Simulation summary

KAgIBr6 (space group P1) by HSE06 => theoretical smallest direct gap 1.06 eV, theoretical E_g^SOC 1.00 eV
rubidium gold iodide (Rb5AuI4) (space group I4/mmm) by HSE06 => theoretical smallest direct gap 3.52 eV, theoretical E_g^SOC 3.47 eV, theoretical E_g^dir (with SOC) 3.47 eV
aluminum chromium vanadium sulfide (AlCr2VS6) (space group R3) by HSE06 => theoretical smallest direct gap 1.77 eV
Fr(O2)4 (space group Immm) by HSE06 => theoretical smallest direct gap 1.74 eV, theoretical E_g^SOC 1.04 eV
nickel gold gallium telluride (NiAuGa2Te4) (space group I-4) by HSE06 => theoretical smallest direct gap 0.79 eV
AgPdSbO4 (space group Imma) by HSE06 => theoretical smallest direct gap 1.60 eV, theoretical E_g^SOC 1.59 eV, theoretical E_g^dir (with SOC) 1.59 eV
CuAu-ordered In0.5Ga0.5Sb (space group P-4m2) by HSE06 => theoretical smallest direct gap 0.40 eV, theoretical E_g^SOC 0.14 eV, theoretical E_g^dir (with SOC) 0.14 eV; vs experiment: In0.5Ga0.5Sb (alloy, F-43m): band gap 0.43 eV, band gap 0.34 eV
calcium silver oxide (CaAg2O4) (space group I41/a) by HSE06 => theoretical smallest direct gap 2.61 eV, theoretical E_g^SOC 2.48 eV
francium molybdenum hydride (Fr3MoH8) (space group I-42m) by r2SCAN => theoretical smallest direct gap 1.91 eV, theoretical E_g^SOC 1.82 eV
cesium samarium terbium telluride (Cs3Sm2TbTe6) (space group C2/m) by HSE06 (remark: 4f levels left out) => theoretical smallest direct gap 2.47 eV, theoretical E_g^SOC 1.57 eV, theoretical E_g^dir (with SOC) 2.34 eV
Be2(BO3)Cl (space group R-3c) by HSE06 => theoretical smallest direct gap 7.40 eV, theoretical E_g^SOC 7.36 eV
RhBr2Cl (space group Fddd) by HSE06 => theoretical smallest direct gap 2.95 eV, theoretical E_g^SOC 2.83 eV
NaMoO3(IO3) (space group P21) by HSE06 => theoretical smallest direct gap 3.78 eV, theoretical E_g^SOC 3.60 eV, theoretical E_g^dir (with SOC) 3.73 eV
sodium copper thorium chloride (NaCu2ThCl8) (space group P-1) by r2SCAN+rVV10 => theoretical smallest direct gap 0.47 eV, theoretical E_g^SOC 0.47 eV
BaCaHfZrO6 (space group F-43m) by HSE06 => theoretical smallest direct gap 4.99 eV, theoretical E_g^SOC 4.95 eV, theoretical E_g^dir (with SOC) 4.95 eV
copper indium aluminum telluride (Cu2InAlTe4) (space group I-4) by HSE06 => theoretical smallest direct gap 1.55 eV, theoretical E_g^SOC 1.31 eV, theoretical E_g^dir (with SOC) 1.31 eV